{"formula": "Sc4Ga2O9", "sg": "P21/c, #14", "xc": "G0W0 from r2SCAN (with r2SCAN's spin-orbit coupling added)", "theoretical least direct gap by G0W0 with spin-orbit coupling [eV]": 6.06, "theoretical excess of the least direct gap over the band gap by G0W0 with spin-orbit coupling [eV]": 0.00}
{"formula": "Sr6HfO8", "sg": "Fm-3m", "xc": "G0W0 from r2SCAN (with r2SCAN's spin-orbit coupling added)", "theoretical least direct gap by G0W0 with spin-orbit coupling [eV]": 5.83, "theoretical excess of the least direct gap over the band gap by G0W0 with spin-orbit coupling [eV]": 0.00}
{"formula": "BiSb3Se6", "sg": "P21/m, #11", "xc": "G0W0 from r2SCAN (with r2SCAN's spin-orbit coupling added)", "theoretical least direct gap by G0W0 with spin-orbit coupling [eV]": 0.87, "theoretical excess of the least direct gap over the band gap by G0W0 with spin-orbit coupling [eV]": 0.21}
{"formula": "Ag2ZnSnSe2S2", "sg": "C2, #5", "xc": "G0W0 from r2SCAN (with r2SCAN's spin-orbit coupling added)", "theoretical least direct gap by G0W0 with spin-orbit coupling [eV]": 1.36, "theoretical excess of the least direct gap over the band gap by G0W0 with spin-orbit coupling [eV]": 0.00}
{"formula": "Ge3TeSe2", "sg": "P3m1, #156", "xc": "G0W0 from r2SCAN (with r2SCAN's spin-orbit coupling added)", "theoretical least direct gap by G0W0 with spin-orbit coupling [eV]": 0.78, "theoretical excess of the least direct gap over the band gap by G0W0 with spin-orbit coupling [eV]": 0.19}
{"formula": "C12TeF10", "sg": "P21, #4", "xc": "G0W0 from r2SCAN (with r2SCAN's spin-orbit coupling added)", "theoretical least direct gap by G0W0 with spin-orbit coupling [eV]": 5.38, "theoretical excess of the least direct gap over the band gap by G0W0 with spin-orbit coupling [eV]": 0.00}
{"formula": "Ba4AlSbO8", "sg": "Cmmm, #65", "xc": "G0W0 from r2SCAN (with r2SCAN's spin-orbit coupling added)", "theoretical least direct gap by G0W0 with spin-orbit coupling [eV]": 5.08, "theoretical excess of the least direct gap over the band gap by G0W0 with spin-orbit coupling [eV]": 0.00}
{"formula": "ZrP2O7", "sg": "Pnnm", "xc": "G0W0 from r2SCAN (with r2SCAN's spin-orbit coupling added)", "theoretical least direct gap by G0W0 with spin-orbit coupling [eV]": 7.69, "theoretical excess of the least direct gap over the band gap by G0W0 with spin-orbit coupling [eV]": 0.00}
{"formula": "HgCdO2", "sg": "C2/m", "xc": "G0W0 from r2SCAN (with r2SCAN's spin-orbit coupling added)", "theoretical least direct gap by G0W0 with spin-orbit coupling [eV]": 2.06, "theoretical excess of the least direct gap over the band gap by G0W0 with spin-orbit coupling [eV]": 0.03}
{"formula": "ZnGa2S4", "sg": "P-42m, #111", "xc": "G0W0 from r2SCAN (with r2SCAN's spin-orbit coupling added)", "theoretical least direct gap by G0W0 with spin-orbit coupling [eV]": 3.63, "theoretical excess of the least direct gap over the band gap by G0W0 with spin-orbit coupling [eV]": 0.00}
{"formula": "SrAl2Se4", "sg": "Cccm, #66", "xc": "G0W0 from r2SCAN (with r2SCAN's spin-orbit coupling added)", "theoretical least direct gap by G0W0 with spin-orbit coupling [eV]": 4.70, "theoretical excess of the least direct gap over the band gap by G0W0 with spin-orbit coupling [eV]": 0.00}
{"formula": "C4S2F12", "sg": "P21/c", "xc": "G0W0 from r2SCAN", "theoretical least direct gap by G0W0 with spin-orbit coupling [eV]": 8.13, "theoretical excess of the least direct gap over the band gap by G0W0 with spin-orbit coupling [eV]": 0.01}
{"formula": "BaIn2Te2S2", "sg": "F222, #22", "xc": "G0W0 from r2SCAN (with r2SCAN's spin-orbit coupling added)", "theoretical least direct gap by G0W0 with spin-orbit coupling [eV]": 2.95, "theoretical excess of the least direct gap over the band gap by G0W0 with spin-orbit coupling [eV]": 0.13}
{"formula": "ScGaO3", "sg": "C2/m, #12", "xc": "G0W0 from r2SCAN (with r2SCAN's spin-orbit coupling added)", "theoretical least direct gap by G0W0 with spin-orbit coupling [eV]": 6.05, "theoretical excess of the least direct gap over the band gap by G0W0 with spin-orbit coupling [eV]": 0.00}
{"formula": "BiInS", "sg": "C2/m, #12", "xc": "G0W0 from r2SCAN (with r2SCAN's spin-orbit coupling added)", "theoretical least direct gap by G0W0 with spin-orbit coupling [eV]": 0.44, "theoretical excess of the least direct gap over the band gap by G0W0 with spin-orbit coupling [eV]": 0.00}
{"formula": "ZnAl2Se2S2", "sg": "C2, #5", "xc": "G0W0 from r2SCAN (with r2SCAN's spin-orbit coupling added)", "theoretical least direct gap by G0W0 with spin-orbit coupling [eV]": 4.27, "theoretical excess of the least direct gap over the band gap by G0W0 with spin-orbit coupling [eV]": 0.05}
{"formula": "K2NaInSb2", "sg": "Cmce, #64", "xc": "G0W0 from r2SCAN (with r2SCAN's spin-orbit coupling added)", "theoretical least direct gap by G0W0 with spin-orbit coupling [eV]": 1.36, "theoretical excess of the least direct gap over the band gap by G0W0 with spin-orbit coupling [eV]": 0.00}
{"formula": "YBiO3", "sg": "R3c, #161", "xc": "G0W0 from r2SCAN (with r2SCAN's spin-orbit coupling added)", "theoretical least direct gap by G0W0 with spin-orbit coupling [eV]": 4.80, "theoretical excess of the least direct gap over the band gap by G0W0 with spin-orbit coupling [eV]": 0.23}
{"formula": "NbBO4", "sg": "I41/amd, #141", "xc": "G0W0 from r2SCAN (with r2SCAN's spin-orbit coupling added)", "theoretical least direct gap by G0W0 with spin-orbit coupling [eV]": 4.35, "theoretical excess of the least direct gap over the band gap by G0W0 with spin-orbit coupling [eV]": 0.00}
{"formula": "Ruddlesden-Popper Ba2ZrO4", "xc": "G0W0 from r2SCAN (with r2SCAN's spin-orbit coupling added)", "theoretical least direct gap by G0W0 with spin-orbit coupling [eV]": 5.39, "theoretical excess of the least direct gap over the band gap by G0W0 with spin-orbit coupling [eV]": 0.17}